Calculated properties

r2SCAN run on ZrHfO₄ (P1̄), erbium dopant on a zirconium site (Er_Zr), an ordered alloy finished: net atomic charge of Er from Bader analysis, defect charge state +1 = 2.20 e, net atomic charge of Er from Bader analysis, defect charge state -1 = 2.20 e
r2SCAN run on Al₇InN₈ (Cm), erbium dopant on an aluminum site (Er_Al), an ordered alloy, on the 2a site with 4 N neighbours at a mean 1.91 Å finished: net atomic charge of Er from Bader analysis, defect charge state 0 = 1.90 e
r²SCAN+rVV10 run on InP (indium(III) phosphide), In-site Er finished: net atomic charge of Er from Bader analysis, defect charge state 0 = 1.76 e
r2SCAN run on C-type Y₂O₃, erbium dopant on an yttrium site (Er_Y), on the 24d site with 6 O neighbours at a mean 2.28 Å (remark: may be far off, from a poor partition) finished: net atomic charge of Er from Bader analysis, defect charge state 0 = 2.17 e
r2SCAN run on PbZrO3 (Pbam), Er on Zr's site (remark: this charge state isn't settled) finished: net atomic charge of Er from Bader analysis, defect charge state +1 = 2.20 e, net atomic charge of Er from Bader analysis, defect charge state -1 = 2.18 e
r2SCAN run on zircon (ZrSiO₄), erbium dopant on a zirconium site (Er_Zr) finished: net atomic charge of Er from Bader analysis, defect charge state -1 = 2.27 e
r²SCAN+rVV10 run on 2H-WS2 (P63/mmc), Er on W's site (remark: this charge state isn't settled) finished: net atomic charge of Er from Bader analysis, defect charge state -1 = 1.64 e